compound & theory & remark & static dielectric constant \\
\hline
43Al$_2$O$_3$·51.9GeO$_2$·5.2B$_2$O$_3$ glass & r2SCAN & a learned potential made the glass & 9.313 \\
Ge$_{45}$Si$_{18}$Se$_{37}$ glass & r2SCAN & a learned potential made the glass & 14.318 \\
amorphous Ta57La33Hf10 oxide & r2SCAN & a learned potential made the glass & 18.945 \\
50HfO$_2$·50PbO glass & r2SCAN & a learned potential made the glass & 22.132 \\
68.4SiO$_2$·24.6ZrO$_2$·7B$_2$O$_3$ glass & r2SCAN & a learned potential made the glass & 6.430 \\
50Ta$_2$O$_5$·25.4Nb$_2$O$_5$·24.6HfO$_2$ glass & r2SCAN & a learned potential made the glass & 19.382 \\
amorphous Al57B35Si8 oxide & r2SCAN & a learned potential made the glass & 6.569 \\
amorphous Hf62Zr25Sr13 oxide & r2SCAN & a learned potential made the glass & 18.551 \\
Al$_{0.66}$Si$_{0.28}$Hf$_{0.06}$O$_{1.094}$N$_{0.384}$ glass & r2SCAN & a learned potential made the glass & 8.686 \\
Ge$_{39}$Si$_{24}$Te$_{37}$ glass & r2SCAN & a learned potential made the glass & 20.178 \\
33.3Nb$_2$O$_5$·66.7ZrO$_2$ glass & r2SCAN & a learned potential made the glass & 22.413 \\
79.4ZnO·14.8SiO$_2$·5.8Ga$_2$O$_3$ glass & r2SCAN & a learned potential made the glass & 11.146 \\
46.3In$_2$O$_3$·19Al$_2$O$_3$·23.1SnO$_2$·11.6ZnO glass & r2SCAN & a learned potential made the glass & 14.374 \\
Si$_{56}$C$_{10}$N$_{27}$H$_7$ glass (density 2.392 g/cm³) & r2SCAN & a learned potential made the glass & 11.780 \\
Si$_{0.78}$Al$_{0.22}$O$_{0.515}$N$_{0.916}$ glass & r2SCAN & a learned potential made the glass & 7.813 \\
83.7SiO$_2$·16.3Al$_2$O$_3$ glass & r2SCAN & a learned potential made the glass & 4.582 \\